Simulation summary

- Ti3BeB5 in Amm2: r2SCAN volume 8.9 Å³/atom
- Ag3Ru4Te9Br in P21: r2SCAN+rVV10 volume 23.3 Å³/atom
- Ca3Si2O4(CN2)3 in P-31m: PBE0 volume 14.2 Å³/atom
- BaSrMn2O6 in Fm-3m: r2SCAN+U volume 11.5 Å³/atom